DFT results

With HSE06, we obtain for Hf2OSe [P63/mmc] (remark: doubtful: it includes the strain energy of another functional's geometry) a formation energy of -1.5 eV per atom.

Calculations on MgCd2ZnS4 [Pmm2] with PET-MAD-S 1.6+D3(BJ) (machine-learned potential) yield a lowest optical phonon at the zone centre (negative if imaginary) of 49.30 cm⁻¹, a mean lattice thermal conductivity at 300 K of 9.324 W/(m K) and a mean lattice thermal conductivity at 300 K with a single isotope of each element of 9.683 W/(m K).

Calculations on Ge<sub>3</sub>Bi<sub>2</sub>S<sub>6</sub> [R3m] with r2SCAN+rVV10 yield a lowest optical phonon at the zone centre (negative if imaginary) of 30.08 cm⁻¹.

With MS-PBEl, we obtain for MgZrAuZn [F-43m] a volume of 18 Å³ per atom.